DFT results

SG4 predicts that a Ta_Ca center in Ca2Pd2Si (Fdd2) (substituted fraction x = 1/12) has a N(E) within ~0.4 eV of E_F of 0.513 states/eV per atom.
HSE06 predicts that a W_Ti center (4-fold site) in NiSi4Ti2Zr (Pm) (12.5% W-doped) has a N(E) within ~0.4 eV of E_F of 0.371 states/eV per atom.
LDA gives a Va_Si× center (site 1 of 5) in CGe5Si5Sn (Pmm2) (48-atom host supercell) a N(E) within ~0.4 eV of E_F of 0.216 states/eV per atom.
optPBE-vdW predicts that Cu2Ge3Sr3 (Cmcm) has a N(E) within ~0.4 eV of E_F of 0.527 states/eV per atom.
HSE06 gives a Bi_Sb center (4-fold site) in PPd4Sb3Sr2 (P-4m2) (substituted fraction x = 1/12) a N(E) within ~0.4 eV of E_F of 0.395 states/eV per atom.
HSEsol predicts that a neutral Zn-on-Y antisite in YZnIn6 (P4/mmm) (32-atom cell) has a N(E) within ~0.4 eV of E_F of 0.411 states/eV per atom.
PBEsol gives a Fe_Ir center in F6IrZn (R-3) (substituted fraction x = 1/4) a N(E) within ~0.4 eV of E_F of 0.474 states/eV per atom, a spin polarization P close to the Fermi level of -57.98 %, a net spin magnetisation per cell of 8.989 μ_B and a largest local magnetic moment (spin contribution) of 4.046 μ_B.
TM predicts that a neutral Ta vacancy in MgTaPd6 (P4/mmm) (32-atom cell) has a N(E) within ~0.4 eV of E_F of 0.784 states/eV per atom.
HSE06 gives an Al_Sn center in NiSn4 (P4/nbm) (3.12% Al-doped) (remark: doubtful) a N(E) within ~0.4 eV of E_F of 0.357 states/eV per atom.
optB86b-vdW gives a Pt_Mn center in Heusler Co2GeMn (substituted fraction x = 1/8) (remark: doubtful: the average over energy may be far from the value at the Fermi level itself, and can even change the other way) a N(E) within ~0.4 eV of E_F of 0.495 states/eV per atom and a spin polarization P close to the Fermi level of 19.49 %.
r2SCAN gives a Pd_Al× center (4-fold site) in Al2LaPd2 (P4/nmm) (30-atom host supercell) a N(E) within ~0.4 eV of E_F of 0.642 states/eV per atom.
PBEsol predicts that an As_P center in rocksalt PPu (substituted fraction x = 1/16) has a N(E) within ~0.4 eV of E_F of 2.874 states/eV per atom, a spin polarization P close to the Fermi level of 94.26 %, a net spin magnetisation per cell of 78.59 μ_B and a largest local magnetic moment (spin contribution) of 4.519 μ_B.